DFT-PBEsol gives the Sb_P defect in IrPTe [P21/c] (1 in 8) a substitution energy of 1.05 eV. DFT-r2SCAN predicts that the Mn_Ir defect (4-fold site) in Sc2VIr5B2 [P4/mbm] (1 in 20) has a lattice constant a of 9.400 Å, a lattice parameter c of 3.009 Å, an average distance from the impurity site to the 4 nearest atoms of 2.143 Å and a ΔV_atom/V_atom of -1.196 %. DFT-HSE06 predicts that the (010) surface of AuAsTe [Cm] (10.0 Å film) has a DOS within ~0.2 eV of EF of 0.281 states/eV per atom. r²SCAN+SOC gives a BaSrZn2SiSn(11-20) slab [P3m1] (6.7 Å film) a calculated VBM–CBM gap of 0.00 eV. MS0 predicts that a Sc4CSn2(001) slab [I4/mmm] (22.2 Å film) (remark: doubtful: it includes the strain energy of another functional's geometry) has an E_surf of 0.70 J/m^2. vdW-DF2 gives a neutral Co-on-Ti antisite (site 2 of 2) in Ti2Co2Ni2GaAl [P-4m2] (32-atom cell, from the pure elements) (remark: doubtful: it includes the strain energy of another functional's geometry) a ΔEf of 1.29 eV. MACE-MPA-0 (machine-learned potential) predicts that a Zr5TaZn4(110) slab [P4/mmm] (7.1 Å film) has an E_surf of 1.62 J/m^2. HISS+SOC gives an Y2ScGaN4(010) slab [C2/m] (6.5 Å film) a calculated Eg (direct) of 2.386 eV. r²SCAN+D4 gives the Se_Te^0 defect (site 2 of 4) in Hg6ZnSe3Te4 [Cm] (42-atom cell) a calculated E_LUMO − E_HOMO of 0.000 eV. HISS predicts that a EuCuGa3(100) slab [I4mm] (8.4 Å film) (remark: not the ground state) has a WF of 4.00 eV. r²SCAN+rVV10 predicts that a K3VO4(100) slab [I-42m] (13.9 Å film) has an electron affinity χ of 1.58 eV. DFT-PBEsol gives the v_B^0 defect (4-fold site) in K3B6O10Cl [R3m] (60-atom cell) a calculated maximum gap around the Fermi energy of 4.374 eV and a calculated E_LUMO − E_HOMO of 0.215 eV. HISS predicts that Ca substituting for Co in delafossite PdCoO2 [R-3m] (1 in 7) (remark: doubtful) has a DOS within ~0.4 eV of EF of 0.067 states/eV per atom. DFT-r2SCAN gives the Ti_W defect in Ta2WN3 [P3] (1 in 6) a lattice constant a of 5.170 Å, a lattice parameter c of 2.888 Å, an average distance from the impurity site to the 6 nearest atoms of 2.150 Å and a ΔV_atom/V_atom of -0.429 %. HSEsol predicts that TiVAl2 [P4/mmm] has a DOS within ~0.2 eV of EF of 0.428 states/eV per atom and a mean Fermi speed of 4.730 10⁵ m/s. SevenNet-0+D3(BJ) (machine-learned potential) gives the Bi_Hf defect (site 2 of 3) in Hf3ZrS5Se3 [P3m1] (1 in 9) a substitution energy of 4.26 eV. optB86b-vdW gives Au substituting for Pt (site 2 of 5) in Ti5Pt5Ge3Si2 [R3m] (20% Au) (remark: doubtful: the moment doesn't fit the electron count, so bands are partly filled on this k-mesh) a total spin magnetic moment of the cell of 0.781 Bohr magnetons and a largest local spin magnetic moment μ_spin of 0.539 Bohr magnetons. DFT-r2SCAN gives the Co_Al defect in Ti3AlC [C2/m] (1 in 7) a DOS within ~0.4 eV of EF of 0.586 states/eV per atom, a spin polarisation of the electronic states near the Fermi level of 2.86 %, a total spin magnetic moment of the cell of 1.489 Bohr magnetons and a largest local spin magnetic moment μ_spin of 1.866 Bohr magnetons. TASK predicts that BiSBr [P21/m] has a hole effective mass (harmonic mean over directions) of 1.745 m_e. DFT-r2SCAN gives a CdZn4S5(100) slab [Imm2] (5.8 Å film) an electron affinity χ of 3.51 eV. DFT-PBEsol gives RbMnVCl6 [P312] a V/N of 27.9 Å3/atom. DFT-r2SCAN gives the (001) surface of MnPt3Cu [Cmcm] (5.8 Å film) (remark: not the ground state) a DOS within ~0.2 eV of EF of 0.728 states/eV per atom, a spin polarisation of the electronic states near the Fermi level of 10.41 % and a largest local spin magnetic moment μ_spin of 4.358 Bohr magnetons. DFT-r2SCAN predicts that LaYInGa [P4mm] has a lattice constant a of 3.742 Å and a lattice parameter c of 7.620 Å. SevenNet-l3i5 (machine-learned potential) predicts that a SrMoO4(100) slab [Cmcm] (7.6 Å film) has an E_surf of 0.20 J/m^2.